Task: estimate the r2SCAN result for Sr<sub>4</sub>Mg<sub>2</sub>SbAs<sub>3</sub> in Cm.
Answer: mean distance from Sb to its 2 nearest neighbours 2.963 Å and mean distance from As to its 2 nearest neighbours 2.718 Å